Computed values

ScTi [P-3m1], 4 + 4 superlattice; PBEsol+SOC; electronic DOS in a window of about ±0.4 eV centered on the Fermi energy: 1.461 states/eV per atom; largest atomic spin magnetic moment: 0.236 Bohr magnetons; highest atom-resolved orbital moment mL in absolute value: 0.002 Bohr magnetons
Al6MoWCo4 [I4/mmm]; r2SCAN; electronic DOS in a window of about ±0.4 eV centered on the Fermi energy: 0.459 states/eV per atom; spin polarisation near the Fermi level: 20.10 %; largest atomic spin magnetic moment: 0.632 Bohr magnetons
WTi3SSe7 [P3m1]; rVV10; electronic DOS in a window of about ±0.4 eV centered on the Fermi energy: 0.436 states/eV per atom; modulus of rigidity (Hill average): 18.57 GPa; VRH-averaged elastic modulus E: 48.59 GPa; C11: 129.9 GPa; C12: 43.11 GPa; C13: 15.73 GPa
Al5N4P [Imm2]; PBEsol; electronic DOS in a window of about ±0.4 eV centered on the Fermi energy: 0.076 states/eV per atom
LuWO4 [P2/c], at 10 GPa; HSE06 (remark: doubtful: the run may have ended in a false, metastable or unconverged electronic or spin state); electronic DOS in a window of about ±0.4 eV centered on the Fermi energy: 0.219 states/eV per atom
Ti3C2V [P6_3/mmc]; HISS; electronic DOS in a window of about ±0.4 eV centered on the Fermi energy: 0.409 states/eV per atom
Nb3Fe3Ni3In2Ga [Imm2]; HSE06 (remark: doubtful: the cell isn't fully relaxed); electronic DOS in a window of about ±0.4 eV centered on the Fermi energy: 0.356 states/eV per atom; spin polarisation near the Fermi level: -37.66 %; largest atomic spin magnetic moment: 2.615 Bohr magnetons; alloy formation enthalpy from the F-43m parent compounds NbFeNiGa and NbFeNiIn: 7.765 meV per atom
Sc3In3Sn2GeAl3 [P-1]; HISS; electronic DOS in a window of about ±0.4 eV centered on the Fermi energy: 0.327 states/eV per atom; alloy formation enthalpy from the Pmmm parent compounds ScInSnAl and ScInGeAl: 4.709 meV per atom
GaSb [C2/m]; optB86b-vdW; electronic DOS in a window of about ±0.4 eV centered on the Fermi energy: 0.068 states/eV per atom
MnP-type zirconium monotelluride; r2SCAN; electronic DOS in a window of about ±0.4 eV centered on the Fermi energy: 0.443 states/eV per atom
ZrPt2Ni [P4/mmm]; r2SCAN; electronic DOS in a window of about ±0.4 eV centered on the Fermi energy: 0.359 states/eV per atom; highest Γ-point phonon frequency of the simulation cell: 218.9 cm^-1
La4Pt4SbP3 [Imm2], on the lattice of La4Pt4SbAs3; r2SCAN-L; electronic DOS in a window of about ±0.4 eV centered on the Fermi energy: 0.377 states/eV per atom
HfTiZr2N [Pmmm]; HSE12; electronic DOS in a window of about ±0.4 eV centered on the Fermi energy: 0.617 states/eV per atom; alloy formation enthalpy from the P4/mmm parent compounds Hf2Zr2N and Ti2Zr2N: -5.910 meV per atom
Ti6Mn3TlIn2 [Cmmm]; HSE06; electronic DOS in a window of about ±0.4 eV centered on the Fermi energy: 0.350 states/eV per atom; highest Γ-point phonon frequency of the simulation cell: 320.3 cm^-1; alloy formation enthalpy from the P4/mmm parent compounds Ti2MnIn and Ti2MnTl: 0.169 meV per atom
Ta3P5 [Cmcm], -1.5% biaxial strain in the (010) plane; vdW-DF-cx; electronic DOS in a window of about ±0.4 eV centered on the Fermi energy: 0.552 states/eV per atom
Ca2IrRhN2 [Pmmm]; r2SCAN+SOC; electronic DOS in a window of about ±0.4 eV centered on the Fermi energy: 0.396 states/eV per atom
rutile ruthenium dioxide; LDA; electronic DOS in a window of about ±0.4 eV centered on the Fermi energy: 0.650 states/eV per atom
Pd9CdIn2 [P-3m1]; PBEsol; electronic DOS in a window of about ±0.4 eV centered on the Fermi energy: 0.838 states/eV per atom; modulus of rigidity (Hill average): 40.50 GPa; VRH-averaged elastic modulus E: 112.6 GPa; highest Γ-point phonon frequency of the simulation cell: 205.7 cm^-1; alloy formation enthalpy from the Pm-3m parent compounds Pd3In and Pd3Cd: 1.800 meV per atom; Voigt-Reuss-Hill Poisson ratio ν_VRH: 0.390
V9Ti2Re [Cmmm], +3% biaxial strain in the (010) plane; r2SCAN; electronic DOS in a window of about ±0.4 eV centered on the Fermi energy: 1.463 states/eV per atom; ΔE vs. the undeformed cell: 14.00 meV per atom; average in-plane normal stress (+ tensile, − compressive): 4.832 GPa
Ti2Zr2N [P4/mmm]; HSE06; electronic DOS in a window of about ±0.4 eV centered on the Fermi energy: 0.660 states/eV per atom; highest Γ-point phonon frequency of the simulation cell: 515.5 cm^-1
Hf2Ti3NbN6 [P-6m2]; PBEsol; electronic DOS in a window of about ±0.4 eV centered on the Fermi energy: 0.329 states/eV per atom; modulus of rigidity (Hill average): 163.8 GPa; VRH-averaged elastic modulus E: 413.7 GPa; C11: 553.9 GPa; C12: 166.6 GPa; C13: 139.3 GPa
selenium [I4/mmm]; r2SCAN+D3(BJ); electronic DOS in a window of about ±0.4 eV centered on the Fermi energy: 0.436 states/eV per atom; highest Γ-point phonon frequency of the simulation cell: 396.7 cm^-1
AuAg [Pmma]; PBEsol+D3(BJ); electronic DOS in a window of about ±0.4 eV centered on the Fermi energy: 0.269 states/eV per atom
Ni3AgAu2In6 [R-3]; r2SCAN+SOC; electronic DOS in a window of about ±0.4 eV centered on the Fermi energy: 0.441 states/eV per atom